First-principles data

Ga2CuIr2FeHf2 [P-4m2]
functional: DFT (r2SCAN)
mean Bader effective charge QB of Hf: 1.64 e
mean Bader effective charge QB of Fe: -0.07 e
mean Bader effective charge QB of Ir: -1.75 e
mean Bader effective charge QB of Cu: -0.24 e
mean Bader effective charge QB of Ga: 0.27 e